tetragonal Hf₂GeAs₃ [No. 115] was studied in SG4, where its electronic DOS in a window of about ±0.2 eV centered on the Fermi energy equals 0.316 states/eV per atom. tetragonal CuNi₄Pt₃ [No. 139] (at 5 GPa) was studied in r2SCAN meta-GGA, where its electronic DOS in a window of about ±0.2 eV centered on the Fermi energy equals 1.102 states/eV per atom, its near-EF spin polarization equals -70.28 % and its maximum spin magnetic moment on a single atom equals 0.842 μ_B.